Calculations on Ge on Se's site in monoclinic As2Se3 (P21/c) (on the 4e site with 2 As neighbours at a mean 2.43 Å) with DD-RSH-CAM yield a nearest-neighbour Ge–As distance, charge state +4 of 2.58 angstrom and a distance of the Ge atom from the lattice site, charge +4 of 1.92 angstrom.
Calculations on Ge on Ga's site in Ga7AlAs8 (F-43m) (an ordered alloy, on the 4a site with 4 As neighbours at a mean 2.46 Å) with DD-RSH-CAM yield a nearest-neighbour Ge–As distance, charge state +1 of 2.45 angstrom, a distance of the Ge atom from the lattice site, charge +1 of 0.01 angstrom, a nearest-neighbour Ge–As distance, charge state 0 of 2.48 angstrom and a distance of the Ge atom from the lattice site, charge 0 of 0.07 angstrom.